First-principles data

compound  symmetry  functional  bulk modulus B [GPa]
La8CN3  No. 12  r2SCAN+rVV10  44
Ta2O5  C2/m  r²SCAN  215
Y3MgRh4  No. 166  r²SCAN  117
MoTe4Br  No. 2  r2SCAN+rVV10  24
Th2Al2C3  No. 58  r²SCAN  149
CuGa5Te8  No. 5  r2SCAN+rVV10  38
MgPdCuAl  No. 216  r²SCAN  121
Sc6HfS8  No. 225  r²SCAN  95
ErTi2Ga4  No. 139  r²SCAN  105
Na2Au  I4/mcm  r²SCAN  27
D03 TaW3  -  r²SCAN  292
Sc3Mn3Al7Si5  No. 194  r²SCAN  126
AlPSe3S  No. 1  r2SCAN+rVV10  27
Sc3Ru2Ga4  No. 12  r²SCAN  116
Ti2Cr2AlC3  No. 194  r²SCAN  183
Ba2LaMnSe5  No. 36  r2SCAN+rVV10  40